First-principles data

formula; space group; case; method; remark; result
Au2In2S3Se; C2, No. 5; -; rev-vdW-DF2; doubtful: it includes the strain energy of another functional's geometry; ΔHf -0.3 eV per atom
delafossite CuInO2; R-3m; +3.6% shear strain between [11-20] and [1-100]; HSE06 hybrid DFT; -; "avg. NN distance rNN 1.919 angstrom; distance from oxygen to the closest atom in its first coordination shell 1.838 angstrom; distance from O to its farthest first-shell neighbor 1.838 angstrom"
TaCo2B4; Immm, No. 71; -; DFT (PBEsol); without LO-TO splitting; highest optical phonon frequency at Γ 823 cm-1
Mg4Zn2In; R-3m; on the lattice of Mg4Au2In; HSE06 hybrid DFT; doubtful: the k-mesh, or the interpolation on it, may be too coarse; near-Fermi-level density of states (DOS, window half-width ≈ 0.2 eV) 0.327 states/eV per atom
CuIn2; Fm-3m, No. 225; -; r2SCAN meta-GGA; -; "λ 0.327; electron MFP at 300 K 19.39 nm"
HgZnTe2; P-4m2, No. 115; -3% biaxial strain in the (001) plane; r2SCAN meta-GGA; -; "a-axis length 4.337 angstrom; c lattice constant 6.605 angstrom; ρ_calc 6.967 g/cc; avg. NN distance rNN 2.685 angstrom; distance from mercury to the closest atom in its first coordination shell 2.814 angstrom; distance from Hg to its farthest first-shell neighbor 2.814 angstrom"
Mg8Ir2MnCu; P422, No. 89; -; r2SCAN meta-GGA; not the ground state; net spin moment 0.4 μ_B/atom
L21 TiFe2Sn; -; -; MACE-MPA-0 (machine-learned potential); without LO-TO splitting; highest optical phonon frequency at Γ 244 cm-1
Rb2InAlS4; P2/m, No. 10; -; LDA (VWN); -; theoretical band gap Eg 1.6 eV
ZrSe2I2; C2/m, No. 12; -; rVV10; -; mean atomic volume 33 A^3/atom
Ti3Ru2Ir; P4/mmm, No. 123; -; r2SCAN meta-GGA; -; ΔHf -0.9 eV per atom
AgCu2I4; P-42m; -1.2% biaxial strain in the (001) plane; r2SCAN meta-GGA; -; mean atomic volume 32 A^3/atom
In3AlN2As2; Cm; on the lattice of Ga3AlN2As2; PET-OMat-S (machine-learned potential); -; lowest q = 0 optical phonon frequency ν_opt (minus sign if imaginary) 11.84 cm-1
ZrSn3S7Se; P3m1, No. 156; +2.25% shear strain between [11-20] and [1-100]; r²SCAN+D3(BJ); -; lowest q = 0 optical phonon frequency ν_opt (minus sign if imaginary) 18.01 cm-1
TaMoCuPt; Pmmm; -; DFT (PBEsol); -; bulk modulus B0 245 GPa
SrAuF5; P-1, No. 2; -; HSE06 hybrid DFT; doubtful; electron effective mass 2.61 m_e